Calculated properties

Q: What does GGA-PBEsol give for B-doped monoclinic ZrO2 (P21/c) with B on 12.5% of cation sites and charge-compensating vacancies on 3.12% of O sites (stress-free, one quasi-random Zr28B4O62 cell) (remark: not checked against measurements)?
A: The min(apc, bpc, cpc) is 5.139 Å, the length of the middle pseudocubic axis is 5.166 Å and the largest of the three pseudocubic cell lengths is 5.289 Å.

Task: estimate the ωB97M(2)//PBE0-D3(BJ) result for the gas-phase reaction Rh(EtCp)(CO)2 → Rh(EtCp)(CO) + CO (remark: not checked against measurements; a ground state's spin is unsure).
Answer: molar reaction enthalpy at 298 K 231.2 kJ/mol

Task: estimate the r2SCAN-D4//PBE0-D3(BJ) result for the gas-phase reaction BiH2Et → BiH2 + Et (remark: not checked against measurements).
Answer: ΔH_diss(298 K) of the bond 170.1 kJ/mol

Task: estimate the ωB97M-V//ωB97X-D3(BJ) result for the gas-phase dissociative electron attachment e⁻ + GeF4(SMe2) → GeF3(SMe2) + F⁻ (remark: not checked against measurements).
Answer: thermochemical threshold at 0 K 1.67 eV

Q: What does LAK on r2SCAN geometries give for a Ga atom (neighbours O at 1.79, 1.88 and 1.99 Å; H at 1.56 Å; nearest metal Ga at 3.02 Å; 1.56 Å from the defect) at interstitial H (charge -1; as H on metal; nearest metals Ga at 1.6 Å, Ga at 3.3 Å, Zn at 3.5 Å, Zn at 3.5 Å and Ga at 3.6 Å) in low-density a-InGaZnO4 model with ρ = 4.75 g·cm⁻³ (remark: such values missed their lab check; a learned potential made the glass; usually not the lowest form at this charge; includes a lasting rearrangement of the glass)?
A: The ⁷¹Ga QCC (C_Q) is 33.4 MHz and the asymmetry parameter of the nuclear quadrupole interaction is 0.79.

Task: estimate the HSE06 on r2SCAN+rVV10 geometries result for rock salt AlN with Ca on 12.5% of the cation sites and Ti on 12.5% of the cation sites (stress-free, one quasi-random Al36Ca6Ti6N48 cell) (remark: not checked against measurements).
Answer: valence band offset relative to the wurtzite phase (anion-aligned) 0.14 eV and ΔCBM vs. wurtzite, anion alignment -0.17 eV

Task: estimate the LAK result for orthorhombic LiIrB [Fddd] (r2SCAN structure, axes a < b < c).
Answer: Sharvin conductance per unit area through the (111) plane 0.139 ×10¹⁵ S/m²

Task: estimate the r²SCAN result for an O atom (bonded to 2 In and 2 Zn; 2.85 Å from the defect) at an O vacancy holding one H (charge -1; as H on metal; the missing O was bonded to 3 In and 1 Zn; nearest metals In at 1.7 Å, In at 2.3 Å, In at 2.5 Å, In at 2.5 Å and Zn at 3.5 Å) in amorphous In-Zn-O with In:Zn = 1:1 (remark: not checked against measurements; a learned potential made the glass; it may ionize in a larger cell; metals trap two of the electrons, and in HSE06 such forms are almost never as stable as charge +1; without the cell's charged background, about 0.2 eV higher per unit of positive charge; with the core hole its sign may differ).
Answer: initial-state O 1s core-level binding energy shift relative to the O average in the defect-free film 0.00 eV and defect-induced initial-state shift in the O 1s binding energy of the same atom 0.15 eV

Task: estimate the RPBE result for CO adsorbed on the clean TiN(100) surface (coverage 0.86 per nm², intact) (remark: the program warned about an electronic state).
Answer: shortest bond from adsorbate C to surface Ti 2.16 Å

Task: estimate the PBEsol (partly with r2SCAN force constants) + T-matrix and Boltzmann transport result for Be_Ge in germanium-I (charge -2, no free-carrier scattering) (remark: the same calculation in r2SCAN missed its lab check on dopants that give free carriers; from a small supercell, whose images affect the defect strongly; the host's gap nearly or wholly closes in this functional).
Answer: κph (T = 300 K, n_def = 1 × 10¹⁷ cm⁻³) 49.9 W/(m K), lattice thermal conductivity (LTC) with 1 × 10^18 defects/cm^3 at room temperature 49.8 W/(m K), κL at room temperature with 1 × 10¹⁹ defects/cm³ 48.4 W/(m K), lattice thermal conductivity at room temperature for a defect concentration of 1 × 10²⁰ cm⁻³ 39.7 W/(m K) and lattice thermal conductivity at room temperature for a defect concentration of 1 × 10²¹ cm⁻³ 20.2 W/(m K)

Task: estimate the rev-vdW-DF2 result for the band of the Si-H stretch of SiH bonded to three Si (2 modes per cell) at the reacting site after the step Cl* + H* → HCl(g) (at two bonded surface atoms (Ge-Cl and Ge-H)) on otherwise H-passivated (110) surface of Si (1.3 nm² cell) (remark: the product may have lower forms).
Answer: d_avg of the bonds involved in the stretching mode 1.509 Å

Task: estimate the HSE result for hexagonal KAu5 [P6/mmm] (r2SCAN structure).
Answer: ρ₀λ product along a (constant mean free path approximation) 21.4 ×10⁻¹⁶ Ω m², product of bulk resistivity and electron mean free path for current along c, with constant mean free path 12.6 ×10⁻¹⁶ Ω m² and constant-mean-free-path ρλ (harmonic mean over the three principal axes) 17.4 ×10⁻¹⁶ Ω m²